AlLi5H2F6 (P4332) by PBE0 -> heat of formation -2.52 eV/atom
IrNi8Co3Sb12 (P-31m) by r2SCAN -> heat of formation -0.19 eV/atom